DFT results

optPBE-vdW predicts that a (110)-oriented surface of tetragonal WCo3Al2 in P4/mmm (3.9 Å film) (remark: doubtful) has a vacuum work function of 4.80 eV.
r2SCAN+rVV10 gives the (10-10) surface of ZrNi3Zn2 in P-3m1 (7.2 Å film) a vacuum work function of 3.52 eV.
GGA-PBEsol gives a (10-11)-oriented surface of rhombohedral Nb4Rh in R-3m (11.4 Å film) a vacuum work function of 3.79 eV.
GGA-PBEsol predicts that a (010)-oriented surface of monoclinic Pd2AsTe in P2_1/c (9.7 Å film) has a vacuum work function of 4.88 eV.
GGA-PBEsol predicts that a (100)-oriented surface of tetragonal Hf3Al2 in P4_2/mnm (3.7 Å film) has a vacuum work function of 4.03 eV.
HSE06 gives the (11-20) surface of Ba2Au2SnAs in P-6m2 (4.6 Å film) a vacuum work function of 3.50 eV.
r2SCAN+SOC predicts that a (11-20)-oriented surface of trigonal Y2Cu2GeSn in P3m1 (8.7 Å film) (remark: doubtful) has a vacuum work function of 3.69 eV.
vdW-DF2 predicts that a (100)-oriented surface of orthorhombic Sc3CAs in Cmcm (7.1 Å film) has a vacuum work function of 2.83 eV.
GGA-PBEsol gives a (010)-oriented surface of orthorhombic MnPt5Ni6 in Cmmm (5.6 Å film) a vacuum work function of 5.33 eV.
HISS predicts that a (110)-oriented surface of tetragonal Hf5VRu4 in P4/mmm (9.1 Å film) (remark: doubtful) has a vacuum work function of 4.32 eV.
HISS predicts that a (010)-oriented surface of orthorhombic RhCu5Al6 in Cmmm (12.6 Å film) has a vacuum work function of 4.76 eV.
r²SCAN predicts that a (10-10)-oriented surface of hexagonal La2Cu6P3 in P-62m (6.2 Å film) has a vacuum work function of 2.72 eV.
HSE12s gives the (001) surface of Fe2Pd6Ag in C2/m (7.6 Å film) a vacuum work function of 4.34 eV.
EV93 predicts that the (001) surface of HfTi4N4 in I4/m (8.4 Å film) has a vacuum work function of 2.33 eV.
GGA-PBEsol predicts that a (110) film of CrAl (about 11 Å thick, with Ga for the outermost Al) (remark: doubtful) has a vacuum work function of 4.31 eV.
r2SCAN+SOC gives the (11-20) surface of SrPtSb in P-6m2 (4.5 Å film) a vacuum work function of 3.80 eV.